DFT results

Ca4Al3GaO10 (Cm) by HSE06 → calculated band gap 4.82 eV
monoclinic ordered Ba0.5Sr0.5Bi2O6 (C2/m, monoclinic) by HSE06 → calculated band gap 2.71 eV
Sr2RhGa6, (10-10) film, about 10 Å thick, orientation given in the ordered crystal's axes, with tin in place of the outermost gallium by EV93 → calculated band gap 0.00 eV
rhombohedral CaBiO3 (R-3, rhombohedral) by HSE12 → calculated band gap 1.75 eV